| formula | space group | functional | electronic DOS in a window of about ±0.2 eV centered on the Fermi energy [states/eV per atom] |
|---|---|---|---|
| Ga3NAs2 | Imm2 | r²SCAN+D4 | 0.020 |